A15 V$_{3}$Pd, Co$_\text{V}$ center, 1 out of 24 | r2SCAN+rVV10 | density of states within about 0.4 eV of the Fermi level: 1.230 states/eV per atom
IrRhPd (P$\bar{3}$m1), (10$\bar{1}$0) facet, 4.7-Å-thick slab | HSE03 | density of states within about 0.2 eV of the Fermi level: 1.074 states/eV per atom
FePb2 (I4/mcm) | SevenNet-l3i5 (machine-learned potential) | volume: 22 Å³ per atom
AlB$_{3}$N$_{2}$P$_{2}$ (Cm), 2D sheet, 2L | GW (G₀W₀@PBEsol) | calculated smallest direct gap: 3.334 eV
Pb2CdS3 (Immm), (001) surface, 12.1 Å film | HSEsol | ionization potential: 4.9 eV
RuRh$_{2}$Pt (I4/mmm), (100) facet, 7.6-Å-thick slab | GGA-PBEsol | surface energy: 2.9 J/m²
A15 Cr$_{3}$Ge, Ga$_\text{Cr}$ center, 1 out of 24 | HSE | density of states within about 0.4 eV of the Fermi level: 0.497 states/eV per atom
TiMoS3Se (R3m), neutral O interstitial, 24-atom cell, from the pure elements | rev-vdW-DF2 | defect formation energy: -1.9 eV
HfTiAuCu (P4mm), Co$_\text{Cu}$ center, doped with 12.5% cobalt | r²SCAN | lattice constant a: 3.294 Å | lattice constant c: 6.143 Å | mean distance from the doped site to its 9 nearest neighbours: 2.758 Å | change in volume per atom: -0.341 %
Ti$_{2}$W$_{2}$AlC$_{3}$ (P$\bar{6}$m2), N$_\text{C}$ center (next to 6 Ti), doped with 5.56% nitrogen | r²SCAN | lattice constant a: 3.051 Å | lattice constant c: 23.63 Å | mean distance from the doped site to its 6 nearest neighbours: 2.119 Å | change in volume per atom: -0.125 %
BaPd$_{2}$Ga (P6$_{3}$/mmc) | r2SCAN+SOC | volume: 24 Å³ per atom
Ti2MoSi2 (P4/mbm) | r²SCAN | density of states within about 0.4 eV of the Fermi level: 0.454 states/eV per atom
W$_{5}$Ta$_{4}$ (I4/mmm) | MACE-MPA-0 (machine-learned potential) | elastic constant C44: 92.80 GPa | highest zone-centre vibration of the computed cell: 178.6 cm⁻¹ | Poisson's ratio (Hill average): 0.345 | longitudinal speed of sound in a polycrystal: 5.046 km/s | transverse speed of sound in a polycrystal: 2.454 km/s | elastic Debye temperature: 319.7 K
IrSbAs (P21/c) | HISS | calculated band gap: 1.5 eV [lab value: IrSbAs (phase not stated): band gap 0.4 eV (ceramic, thermal gap, approximate, from data up to 800 K, resistivity vs temperature)]
Ag$_{4}$HgGe$_{2}$S$_{7}$ (Cc) | r2SCAN+SOC | calculated widest gap near the Fermi level: 0.921 eV | calculated gap between filled and empty levels: 0.921 eV
BaCo$_{6}$As$_{4}$ (I4/mmm) | r²SCAN | lattice constant a: 3.790 Å | lattice constant c: 23.83 Å